ReSSe in P-6m2
functional: DFT-PBE
density of states within about 0.2 eV of the Fermi level: 0.823 states/eV per atom

PbCd in P-6m2
functional: PBE+D3(BJ)+SOC
density of states within about 0.2 eV of the Fermi level: 0.452 states/eV per atom

TiTaSiGe in Pmmn, +2.4% biaxial strain in the (100) plane, other dimensions held
functional: DFT-PBE
density of states within about 0.2 eV of the Fermi level: 0.479 states/eV per atom
energy relative to the unstrained cell: 16.61 meV/atom
mean in-plane stress, positive in tension: 6.754 GPa

TaHfB<sub>2</sub> in P4/mmm, cell parameters taken from HfTaC<sub>2</sub>
functional: DFT-r2SCAN
density of states within about 0.2 eV of the Fermi level: 0.270 states/eV per atom
mean Fermi velocity: 8.802 10⁵ m/s
shear modulus (Hill average): 171.2 GPa
Young's modulus (Hill average): 434.8 GPa
elastic constant C11: 521.0 GPa
elastic constant C12: 294.4 GPa

3C-RuBaO<sub>3</sub>
functional: RPBE
density of states within about 0.2 eV of the Fermi level: 0.438 states/eV per atom
spin polarisation near the Fermi level: -9.10 %
largest spin moment on one atom: 1.472 μB

WN in P63/mmc, +3% biaxial strain in the (0001) plane
functional: DFT (LDA)
density of states within about 0.2 eV of the Fermi level: 0.344 states/eV per atom

ZnFeTe<sub>2</sub> in R3m
functional: DFT (LDA)
remark: not the ground state
density of states within about 0.2 eV of the Fermi level: 1.352 states/eV per atom
mean Fermi velocity: 1.329 10⁵ m/s
spin polarisation near the Fermi level: -78.24 %
largest spin moment on one atom: 3.100 μB

RuFe in P4/nmm, biaxially strained by +3% in the (001) plane
functional: DFT-PBEsol
density of states within about 0.2 eV of the Fermi level: 1.114 states/eV per atom
spin polarisation near the Fermi level: 2.88 %
largest spin moment on one atom: 2.280 μB
energy relative to the unstrained cell: 18.33 meV/atom
mean in-plane stress, positive in tension: 7.557 GPa

CdB<sub>2</sub>CSn in Ima2, pressure: 9 GPa
functional: DFT-PBEsol
density of states within about 0.2 eV of the Fermi level: 0.321 states/eV per atom

PtCo<sub>4</sub>Fe<sub>3</sub> in Cmmm, under uniaxial strain of +2.4% in the [001] direction
functional: AM05
density of states within about 0.2 eV of the Fermi level: 0.702 states/eV per atom
spin polarisation near the Fermi level: -54.86 %
largest spin moment on one atom: 2.754 μB

NiCo<sub>4</sub>Rh in P3m1, pressure: 6 GPa
functional: DFT-PBEsol
density of states within about 0.2 eV of the Fermi level: 1.267 states/eV per atom
spin polarisation near the Fermi level: -41.43 %
largest spin moment on one atom: 1.666 μB

TaHf in P-3m1
functional: PBE+D3(BJ)-ATM+SOC
density of states within about 0.2 eV of the Fermi level: 1.539 states/eV per atom
mean Fermi velocity: 2.804 10⁵ m/s

NbTaC<sub>2</sub> in P4/mmm, under uniaxial strain of +0.75% in the [110] direction
functional: WC+SOC
density of states within about 0.2 eV of the Fermi level: 0.343 states/eV per atom
mean Fermi velocity: 8.398 10⁵ m/s

Cu3Au-type PbPt<sub>3</sub>
functional: DFT-PBEsol
density of states within about 0.2 eV of the Fermi level: 0.282 states/eV per atom
shear modulus (Hill average): 52.51 GPa
Young's modulus (Hill average): 145.2 GPa
elastic constant C11: 257.5 GPa
elastic constant C12: 180.2 GPa
elastic constant C44: 64.51 GPa

WRu2 in P-3m1
functional: RPBE
density of states within about 0.2 eV of the Fermi level: 0.961 states/eV per atom
mean Fermi velocity: 3.666 10⁵ m/s

BaPd2CSe in #99, +2% biaxial strain in the (100) plane, other dimensions held
functional: DFT (LDA)
density of states within about 0.2 eV of the Fermi level: 0.363 states/eV per atom